First-principles data

Compound  Space group  Case  Functional  Result
Al2PSb  No. 160  under an applied pressure of 1 GPa  HSE06  calculated smallest direct gap 1.248 eV
Zn2AcPN4  No. 121  -  GGA-PBEsol  hole mass (harmonic mean over directions) 0.751 m_e; shear modulus (Hill average) 72.99 GPa; Young's modulus (Hill average) 190.2 GPa; elastic constant C11 279.3 GPa; elastic constant C12 132.8 GPa